Computed values

## HfO2 + 6.25 at.% Ce (cation basis), orthorhombic Pbca, antipolar, in-plane lattice fixed to the polar phase's (111) plane at -2% biaxial strain, most stable orientation of this phase, one Hf30Ce2O64 special quasirandom structure
r²SCAN+rVV10 results
effective CN of Ce: 6.7
mean bond length around Ce: 2.243 angstrom
effective CN of Hf: 6.8
mean bond length around Hf: 2.123 angstrom
effective CN of O: 3.4
mean bond length around O: 2.126 angstrom

## tetragonal (P42/nmc) Hf0.5Zr0.5O2 with Ce on 6.25% of the cation sites, clamped to the polar phase's (111) plane at -1% biaxial strain, in its own lowest orientation, one quasi-random Hf15Zr15Ce2O64 cell
r²SCAN+rVV10 results
effective CN of Ce: 7.6
mean bond length around Ce: 2.291 angstrom
effective CN of Hf: 6.6
mean bond length around Hf: 2.138 angstrom
effective CN of Zr: 6.7
mean bond length around Zr: 2.155 angstrom